Formula	Symmetry	Case	Functional	Average isomer shift relative to CaSnO$_{3}$ or SnO$_{2}$ [mm/s]
SrSn$_{4}$Te$_{5}$	No. 71	Sn-119 Moessbauer spectrometry	r2SCAN+rVV10	3.59
Sn$_{4}$AsTeSe$_{2}$	No. 10	Sn-119 Moessbauer spectrometry	r2SCAN+rVV10	3.27
BiSn$_{3}$Te$_{4}$	No. 166	Sn-119 Moessbauer spectrometry	r2SCAN+rVV10	3.38
Y$_{2}$In$_{2}$AlSn$_{3}$	No. 47	Sn-119 Moessbauer spectrometry	r²SCAN	2.37
CaSn$_{5}$	No. 71	Sn-119 Moessbauer spectrometry	r²SCAN	2.49
Sr$_{2}$PdZn$_{3}$Sn$_{4}$	No. 115	Sn-119 Moessbauer spectrometry	r²SCAN	2.04
Ni$_{12}$Sn$_{3}$Bi	No. 123	Sn-119 Moessbauer spectrometry	r²SCAN	1.39
CaAgSn2S4	P2/m	119Sn Mössbauer spectrum	r²SCAN	3.51
La$_{2}$Ni$_{3}$ZnSn$_{4}$	No. 115	Sn-119 Moessbauer spectrometry	r²SCAN	1.71
Ba3Au2Sn7	Cmmm	119Sn Mössbauer spectrum	r²SCAN	2.37
Tl3SnBr6	R-3	119Sn Mössbauer spectrum	r2SCAN+rVV10	2.64
Sr5Sn3F	I4/mcm	119Sn Mössbauer spectrum	r²SCAN	1.91
K$_{4}$Sn$_{3}$Se$_{8}$	No. 68	Sn-119 Moessbauer spectrometry	r2SCAN+rVV10	1.61
LiSn$_{2}$As$_{3}$	No. 9	Sn-119 Moessbauer spectrometry	r2SCAN+rVV10	1.80
Pr$_{5}$Sn$_{3}$	No. 140	Sn-119 Moessbauer spectrometry	r²SCAN	1.84
SrCa3Sn4O12	Pm	119Sn Mössbauer spectrum	r²SCAN	0.07
Sr$_{2}$IrAu$_{3}$Sn$_{4}$	No. 115	Sn-119 Moessbauer spectrometry	r²SCAN	1.90
ScCuSn2	Cmcm	119Sn Mössbauer spectrum	r²SCAN	1.93
IrAu2Sn4	C2/m	119Sn Mössbauer spectrum	r²SCAN	2.11
ScTiNi$_{2}$Sn$_{2}$	No. 160	Sn-119 Moessbauer spectrometry	r²SCAN	1.57
Ba$_{2}$Sn$_{8}$Sb	No. 2	Sn-119 Moessbauer spectrometry	r²SCAN	2.52
Er3Cu4Sn4	Immm	119Sn Mössbauer spectrum	r²SCAN	1.65
Ca$_{2}$Cu$_{3}$AgSn$_{4}$	No. 115	Sn-119 Moessbauer spectrometry	r²SCAN	1.93
ScPd$_{3}$Sn$_{2}$	No. 65	Sn-119 Moessbauer spectrometry	r²SCAN	1.98